LDA (VWN) predicts that a (110) film of Cu8Sb (about 11 Å thick, with Au for the outermost Cu) (remark: doubtful) has a DOS near EF (about ±0.2 eV) of 0.331 states/eV per atom. vdW-DF3-opt2 gives a neutral Pt-on-Ta antisite in TaPtS2Se2 (space group P3m1) (24-atom cell) a DOS near EF (about ±0.4 eV) of 0.297 states/eV per atom.